Computed values

Calculations on Ba2OTe (space group P3121) with DFT-HSE06 yield a computed band gap of 3.18 eV. Experiment gives Ba2OTe (P4/nmm) an optical gap of 3.0 eV (approximate value).